Calculated properties

Crystal  Symmetry  System  Functional  Surface energy σ [J/m²]
ordered In0.5Ga0.5P0.5As0.5  Cm, No. 8  (010)-oriented surface, 8.3 Å film  GGA-PBE  0.53